Computed values

Al3Co4Ge (#47), neutral Ge antisite on the Al site (Ge(Al)) (next to 6 Al and 8 Co), 32 atoms per supercell / DFT-r2SCAN / mean outward shift of the defect site's first shell of neighbours -0.001 Å / largest shift of a host atom 0.041 Å
As2CoLaNi (#67), Ga at the As position (Ga(As)) (4-fold site), on 1 of 12 sublattice sites / r2SCAN+SOC / substitution energy 0.87 eV
FeNiPt2 (#12) / DFT-r2SCAN / longitudinal speed of sound in a polycrystal 4.886 km/s / transverse speed of sound in a polycrystal 2.588 km/s / elastic Debye temperature 361.4 K
Au5In (P2/m) / BEEF-vdW / density of states within about 0.4 eV of the Fermi level 0.303 states/eV per atom
NOZr6 (#163), B at the O position (B(O)), on 1 of 4 sublattice sites / DFT-HSE06 / substitution energy 5.28 eV
CdK2O4Pb (#10), neutral interstitial Xe atom (Xe(i)), 32 atoms per supercell / B3LYP / computed widest gap near the Fermi level 2.676 eV / computed gap between filled and empty levels 2.676 eV
Hf4S3Se4Te (#6), neutral interstitial Li atom (Li(i)), pure-element reservoirs, 24-atom supercell / HSE06+D3(BJ) (remark: doubtful: it includes the strain energy of another functional's geometry) / formation energy -1.68 eV
AgCu2Ni3Sn2 (#115), Zn at the Ag position (Zn(Ag)), on 1 of 4 sublattice sites / SevenNet-l3i5 (machine-learned potential) / substitution energy -0.31 eV